Simulation summary

| Formula | Method | Remark | Result |
|---|---|---|---|
| non-crystalline Ge–Si–Se (9 at.% Ge, 32 at.% Si and 59 at.% Se) | r2SCAN with HSE06's shift | a learned potential made the glass; this method failed a lab check: Tauc gap, between like materials | calculated optical band gap (Tauc) 2.053 eV |
| non-crystalline SiBaON (24.4 at.% Si, 16.3 at.% Ba, 47.4 at.% O and 11.9 at.% N) | r2SCAN with HSE06's shift | a learned potential made the glass | calculated optical band gap (Tauc) 4.870 eV; optical constant n at 633 nm 1.741 |
| amorphous Al59Mg41 oxide | r2SCAN with HSE06's shift | a learned potential made the glass | calculated optical band gap (Tauc) 4.986 eV; optical constant n at 633 nm 1.665 |
| amorphous Al49P30B21 oxide | r2SCAN with HSE06's shift | a learned potential made the glass | calculated optical band gap (Tauc) 7.006 eV; optical constant n at 633 nm 1.537 |
| amorphous Si45Te55 | r2SCAN with HSE06's shift | a learned potential made the glass; this method failed a lab check: Tauc gap, between like materials | calculated optical band gap (Tauc) 1.168 eV |
| amorphous Al46La24Y19B11 oxynitride with 41% N | r2SCAN with HSE06's shift | a learned potential made the glass | calculated optical band gap (Tauc) 3.930 eV; optical constant n at 633 nm 2.047 |
| amorphous Sn51Ga49 oxide | r2SCAN with HSE06's shift | a learned potential made the glass | calculated optical band gap (Tauc) 2.442 eV; optical constant n at 633 nm 2.013 |
| non-crystalline titanium niobium germanium oxide (Nb/(Ti+Nb+Ge) = 0.2, Ge/(Ti+Nb+Ge) = 0.05) | r2SCAN with HSE06's shift | a learned potential made the glass | calculated optical band gap (Tauc) 4.084 eV; optical constant n at 633 nm 2.301 |